First-principles data

Crystal & Space group & System & Method & Remark & RPBE dissociative adsorption energy of H2O (adjacent fragments) [eV] \\
\hline
ordered TiGe0.5Si1.5 & Pmma, no. 51 & (001) slab & RPBE & on (001), O next to Ge and Ti, H to Ti & 0.32 \\